r2SCAN+rVV10 run on BaSrCa₂Te₄ (barium strontium calcium telluride) (space group P2/m) finished: electron effective mass mn* (density of states) = 0.67 m_0, 300 K effective density of conduction-band states NC = 1.4e+19 cm⁻³, energy separation between the two lowest conduction bands = 0.04 eV, valence-band hole effective mass = 0.62 m_0, hole density-of-states effective mass = 0.70 m_0, effective density of states in the valence band at 300 K = 1.5e+19 cm⁻³
r2SCAN+rVV10 run on CrVSe₄ (chromium vanadium selenide) (space group P2/m) finished: chromium 3d occupation number per atom = 4.8, barycentre of the filled part of the Cr 3d band referenced to the Fermi energy = -2.16 eV, vanadium 3d occupation number per atom = 3.7, barycentre of the filled part of the V 3d band referenced to the Fermi energy = -2.35 eV, selenium 4p occupation number per atom = 4.4, barycentre of the filled part of the Se 4p band referenced to the Fermi energy = -2.91 eV